Calculations on the reaction O-H* + MoOCl4 → O-MoOCl3* + HCl at a full inhibitor layer of butylphosphonic acid (bound by BuPO3H2 + OH* → PC4H10O3* + H2O; 3.4 per nm²) on amorphous SiO2 with 4.1 OH per nm² (1.45 nm² cell) with rev-vdW-DF2//r2SCAN+rVV10 (remark: not checked against measurements; one patch of a glass that a learned potential made; the slab has a lower form) yield a reaction energy (from the separated reactants to the separated products) of 1.14 eV. With optB88-vdW//r2SCAN+rVV10, we obtain for the reaction benzotriazole → C6H4N3* + H* (by N-H scission) on amorphous HfO2 surface with an OH density of 6.7 nm⁻² (A = 1.19 nm² per cell) (remark: not checked against measurements; one patch of a glass that a learned potential made) a reaction energy (from the separated reactants to the adsorbed products) of -1.50 eV. Calculations on the reaction cyclo[C(CC)CCH(O)CHCHCH]* → cyclo[C(CC)CCH(O)CCHCH]* + H* on Mo(111) with RPBE//rev-vdW-DF2 (remark: not checked against measurements) yield a reaction energy (each species adsorbed separately) of 0.58 eV. Calculations on Rh(211): cyclo[CCH2CH2CH(O)CHCH2CH2CH]* → cyclo[CCH(O)CH2CH2CCHCH2CH2]* + H* with optB88-vdW//rev-vdW-DF2 (remark: not checked against measurements) yield a reaction energy (each species adsorbed separately) of -0.19 eV. With RPBE//rev-vdW-DF2, we obtain for the reaction Ta(CH3O)2(NH3)* → Ta(CH3O)(NH3)* + CH3O* on N-terminated ε-TaN(10-11) (remark: this method puts whole depositions too far uphill) a reaction energy (each species adsorbed separately) of -0.21 eV. With optB88-vdW//r2SCAN+rVV10, we obtain for the reaction [I]* + Hf(NMe2)4 → NMe2* + [I]Hf(NMe2)3 (Hf(NMe2)4 = tetrakis(dimethylamido)hafnium) at a full inhibitor layer of iodoethane (bound by EtI → C2H4* + I* + ½ H2; 2.7 per nm²), less one molecule per cell, on W (110), bare (A = 1.48 nm² per cell) (remark: not checked against measurements; the reference layer relaxed to a lower form) a reaction energy (from the separated reactants to the adsorbed products) of -1.10 eV and a reaction energy (from the separated reactants to the separated products) of -0.17 eV. Calculations on the surface step CH3NCCH* + O* → CH2NCCH* + OH* on the (10-11) face of ruthenium with optB88-vdW//rev-vdW-DF2 (remark: not checked against measurements) yield a reaction energy (each species adsorbed separately) of 0.60 eV. With optB88-vdW//rev-vdW-DF2, we obtain for the reaction Al(C2H5)2(acac)* → Al(C2H5)(acac)* + C2H5* on Al-terminated θ-CuAl2(001) (acac: acetylacetonate) (remark: this method puts whole depositions too far uphill) a reaction energy (each species adsorbed separately) of -0.22 eV. With HSE06-D3(BJ)//r2SCAN+rVV10 with a ωB97M-V cluster correction, we obtain for the etch step (*N)2(*NH)Si(SH) + HF(g) + H2O(g) → (*N)2(*NH)SiF + H2O(g) + H2S(g) (HF replacing SH, with H2O as the proton's relay) on β-Si3N4(0001) with 6.0 NH2 and 6.0 NH per nm² (1.50 nm² cell) (remark: not checked against measurements) a reaction energy (from the separated reactants to the separated products) of -0.84 eV, a reaction energy (from the separated reactants to the adsorbed products, before desorption) of -1.49 eV and a desorption energy of both gaseous products of 0.65 eV. With optB88-vdW//rev-vdW-DF2, we obtain for the reaction CH3CH2CH2CH* → CH3CH2CH2C* + H* on N/Ti-terminated TiN(100) (remark: not checked against measurements) a reaction energy (each species adsorbed separately) of 0.74 eV. With r2SCAN+rVV10, we obtain for the reaction H2 → H* + H* on Cu2O(100) with 5.6 bridging OH/nm² (model of native copper oxide) (A = 1.43 nm² per cell) (remark: not checked against measurements) a reaction energy (from the separated reactants to the adsorbed products) of -0.11 eV. Calculations on the reaction MoO2Cl2* + Si* → MoO2Cl* + SiCl* on Si-terminated hexagonal MoSi2(10-11) with RPBE//rev-vdW-DF2 (remark: this method puts whole depositions too far uphill) yield a reaction energy (each species adsorbed separately) of -0.45 eV. Calculations on the reaction O-H* + RuCp2 → O-Ru(C5H5)* + CpH (RuCp2 = bis(cyclopentadienyl)ruthenium) on amorphous WO3, OH coverage 4.1 nm⁻² (native WOx model) (A = 1.46 nm² per cell) with rev-vdW-DF2//r2SCAN+rVV10 (remark: not checked against measurements; one patch of a glass that a learned potential made) yield a reaction energy (from the separated reactants to the adsorbed products) of 0.01 eV. With r2SCAN+rVV10, we obtain for the reaction CH3* → CH2* + H* (decomposition of an adsorbed fragment; the group's H moves to a surface Si atom that is two bonds from its site) at two neighbouring top atoms (Si-CH3 and bare Si) on otherwise H-terminated 4H-SiC(0001) (A = 0.98 nm² per surface cell) (remark: not checked against measurements) a reaction energy of 0.54 eV. With optB88-vdW//rev-vdW-DF2, we obtain for the reaction cyclo[CH(Si)CHCHCHCH]* → (Cp)* + Si* on Si-terminated IrSi(011) (axes b < a < c) (remark: not checked against measurements) a reaction energy (each species adsorbed separately) of 0.13 eV. Calculations on the reaction Al(N(CH3)2)2Br* → Al(N(CH3)2)Br* + N(CH3)2* on Al-terminated Al3Ta(110) with r2SCAN+rVV10//rev-vdW-DF2 (remark: this method puts whole depositions too far uphill) yield a reaction energy (each species adsorbed separately) of 0.43 eV. With PBE0-D3(BJ) on r2SCAN+rVV10 geometries, we obtain for the reaction B-N + H2 → B-H + H-N of one molecule with one B-N bond in threefold-coordinated (sp²) amorphous BN (3-bond average, typical sites) (remark: the same calculation in r2SCAN+rVV10 missed its lab check on reaction energies; the glass is a bond-switching model; at some sites the attacked bond doesn't fully break) a reaction energy (from the free gas and the empty glass, negative if favourable) of 0.33 eV. Calculations on the reaction BC* → B* + C* on Al/Co-terminated CoAl(110) with RPBE//rev-vdW-DF2 (remark: not checked against measurements) yield a reaction energy (each species adsorbed separately) of -0.52 eV. Calculations on the reaction Co(cyclo[CCHCHCHCH])(Cp)* → Co(Cp)* + cyclo[CCHCHCHCH]* on Co(0001) with optB88-vdW//rev-vdW-DF2 (remark: this method puts whole depositions too far uphill) yield a reaction energy (each species adsorbed separately) of 0.64 eV. With rev-vdW-DF2, we obtain for the reaction Ru(cyclo[C(CHCH3)CHCHCHCH])(EtCp)* → Ru(EtCp)* + cyclo[C(CHCH3)CHCHCHCH]* on Al-terminated RuAl(100) (remark: this method puts whole depositions too far uphill; a bond is so stretched that an adsorbate may be little more than its pieces) a reaction energy (each species adsorbed separately) of -1.21 eV. Calculations on the reaction Ni(tmeda)* → Ni* + tmeda* on Al/Ni-terminated NiAl(110) (tmeda: tetramethylethylenediamine) with r2SCAN+rVV10//rev-vdW-DF2 (remark: this method puts whole depositions too far uphill) yield a reaction energy (each species adsorbed separately) of 0.74 eV. With HSE06-D3(BJ)//r2SCAN+rVV10, we obtain for the reaction O-[C3H9Si]* + MoOF4 → O-MoOF3* + [C3H9Si]F at a full inhibitor layer of (dimethylamino)trimethylsilane (bound by SiMe3(NMe2) + H* → SiC3H9* + C2H7N; 2.7 per nm²), less one molecule per cell, on amorphous Al2O3 surface with an OH density of 7.2 nm⁻² (A = 1.11 nm² per cell) (remark: not checked against measurements; one patch of a glass that a learned potential made; the slab has a lower form) a reaction energy (from the separated reactants to the adsorbed products) of -1.80 eV and a reaction energy (from the separated reactants to the separated products) of -0.99 eV. Calculations on *CH2CO → *CHCO + *H over Pt(111) with rev-vdW-DF2 (remark: not checked against measurements) yield a reaction energy (each species adsorbed separately) of -0.06 eV. Calculations on Mo(NH)F* → Mo(NH)* + F* on the Mo/N-terminated β-Mo2N(001) surface with RPBE//rev-vdW-DF2 (remark: this method puts whole depositions too far uphill; the program warned about an electronic state) yield a reaction energy (each species adsorbed separately) of 1.03 eV.